SbI3Cl7F [P1]
functional: LDA
remark: doubtful: it includes the strain energy of another functional's geometry
mixing enthalpy with respect to P-1 SbI3Cl8 and P-1 SbI3F8: -6.250 meV/atom